Simulation summary

[r2SCAN meta-GGA] amorphous Ga-Zn-O with Ga:Zn = 1:2, Zn atom (bonded to 4 O; 3.43 Å from the defect) at an O vacancy holding one H (charge +1; as H on metal; the missing O was bonded to 1 Ga and 3 Zn; nearest metals Ga at 1.8 Å, Zn at 2.0 Å, Zn at 2.3 Å, Zn at 3.1 Å and Ga at 3.4 Å) (remark: such values missed their lab check; a learned potential made the glass; includes a lasting rearrangement of the glass): quadrupole coupling C_Q of ⁶⁷Zn = 20.8 MHz, field-gradient asymmetry η = 0.84
[r2SCAN meta-GGA] amorphous In-Zn oxide (In:Zn = 1:5), Zn atom (bonded to 5 O; 3.59 Å from the defect) at an O vacancy holding one H (charge -1; as H on metal; the missing O was bonded to 1 In and 3 Zn; nearest metals Zn at 1.8 Å, Zn at 2.0 Å, Zn at 2.2 Å, In at 2.7 Å and Zn at 3.0 Å) (remark: such values missed their lab check; a learned potential made the glass; it may ionize in a larger cell; metals trap two of the electrons, and in HSE06 such forms are almost never as stable as charge +1; includes a lasting rearrangement of the glass): quadrupole coupling C_Q of ⁶⁷Zn = -20.3 MHz, field-gradient asymmetry η = 0.35
[r2SCAN meta-GGA] a-In–Ga–Zn–O with cation ratio In:Ga:Zn = 2:1:2, Zn atom (bonded to 4 O; 3.63 Å from the defect) at an O vacancy (charge +2; the missing O was bonded to 3 In and 1 Zn; nearest metals Zn at 2.0 Å, In at 2.2 Å, In at 2.6 Å, Zn at 2.8 Å and In at 3.2 Å) (remark: such values missed their lab check; a learned potential made the glass; the sign means little, as η is near 1): quadrupole coupling C_Q of ⁶⁷Zn = 20.9 MHz, field-gradient asymmetry η = 0.99
[HSE06 on r²SCAN geometries] amorphous Ga-Zn oxide (Ga:Zn = 1:5), Zn atom (bonded to 4 O; 2.42 Å from the defect) at an O vacancy (charge +2; the missing O was bonded to 1 Ga and 3 Zn; nearest metals Zn at 2.2 Å, Zn at 2.4 Å, Zn at 2.8 Å, Ga at 2.9 Å and Ga at 3.1 Å) (remark: such values missed their lab check; a learned potential made the glass; includes a lasting rearrangement of the glass): quadrupole coupling C_Q of ⁶⁷Zn = 23.7 MHz
[HSE06 on r²SCAN geometries] amorphous In-Ga-Zn oxide (In:Ga:Zn = 2:1:3), Zn atom (bonded to 4 O; to 5 O without the defect; 2.10 Å from the defect) at an O vacancy (charge +2; the missing O was bonded to 1 In, 1 Ga and 2 Zn; nearest metals Zn at 2.1 Å, Zn at 2.3 Å, In at 2.4 Å, Ga at 2.4 Å and Zn at 3.3 Å) (remark: such values missed their lab check; a learned potential made the glass): quadrupole coupling C_Q of ⁶⁷Zn = 25.3 MHz
[LAK on r²SCAN geometries] a-In–Ga–Zn–O with cation ratio In:Ga:Zn = 3:1:2, Zn atom (bonded to 3 O; to 4 O without the defect; 1.80 Å from the defect) at an O vacancy (charge 0; the missing O was bonded to 1 In and 2 Zn; nearest metals Zn at 1.7 Å, Zn at 1.8 Å, In at 1.8 Å, In at 3.2 Å and Ga at 3.5 Å) (remark: such values missed their lab check; a learned potential made the glass): quadrupole coupling C_Q of ⁶⁷Zn = -10.3 MHz
[LAK on r²SCAN geometries] amorphous In-Zn-O with In:Zn = 2:1, Zn atom (bonded to 4 O at 1.98 to 2.02 Å), defect-free, melt-quenched sample 6 (remark: such values missed their lab check; a learned potential made the glass): quadrupole coupling C_Q of ⁶⁷Zn = 21.4 MHz
[r2SCAN meta-GGA] amorphous form of InGaZnO4, Zn atom (bonded to 4 O; 2.82 Å from the defect) at an O vacancy holding two H (charge 0; as one H on metal and a hydroxyl; the missing O was bonded to 3 In; nearest metals In at 2.0 Å, In at 2.2 Å, In at 2.3 Å, Zn at 3.0 Å and In at 3.2 Å) (remark: such values missed their lab check; a learned potential made the glass; includes a lasting rearrangement of the glass): quadrupole coupling C_Q of ⁶⁷Zn = 23.7 MHz, field-gradient asymmetry η = 0.56
[LAK on r²SCAN geometries] a-In–Ga–Zn–O with cation ratio In:Ga:Zn = 5:1:3, Zn atom (bonded to 4 O; 2.37 Å from the defect) at an O vacancy (charge +2; the missing O was bonded to 2 In and 2 Zn; nearest metals In at 2.1 Å, Zn at 2.4 Å, In at 2.5 Å, Zn at 2.7 Å and Zn at 2.9 Å) (remark: such values missed their lab check; a learned potential made the glass; includes a lasting rearrangement of the glass): quadrupole coupling C_Q of ⁶⁷Zn = 29.1 MHz
[r2SCAN meta-GGA] amorphous Ga-Zn-O with Ga:Zn = 1:1, Zn atom (bonded to 3 O and 1 H; to 4 O without the defect; 1.78 Å from the defect) at an O vacancy holding one H (charge +1; as H on metal; the missing O was bonded to 2 Ga and 1 Zn; nearest metals Zn at 1.9 Å, Ga at 2.0 Å, Ga at 3.1 Å, Zn at 3.3 Å and Zn at 3.5 Å) (remark: such values missed their lab check; a learned potential made the glass): quadrupole coupling C_Q of ⁶⁷Zn = 16.9 MHz, field-gradient asymmetry η = 0.87
[LAK on r²SCAN geometries] a-In–Ga–Zn–O with cation ratio In:Ga:Zn = 3:2:1, Zn atom (bonded to 4 O; 2.63 Å from the defect) at an O vacancy (charge 0; the missing O was bonded to 1 In, 1 Ga and 1 Zn; nearest metals In at 1.8 Å, Ga at 2.5 Å, Zn at 2.6 Å, Zn at 2.7 Å and In at 3.3 Å) (remark: such values missed their lab check; a learned potential made the glass; it may ionize in a larger cell): quadrupole coupling C_Q of ⁶⁷Zn = -20.6 MHz
[r²SCAN with semicore states] amorphous In-Ga-Zn oxide (In:Ga:Zn = 1:1:4), Zn atom (bonded to 4 O at 1.94 to 2.02 Å) (the higher in coupling of 2 such), defect-free, quenched sample 6 (remark: such values missed their lab check; a learned potential made the glass): quadrupole coupling C_Q of ⁶⁷Zn = 24.6 MHz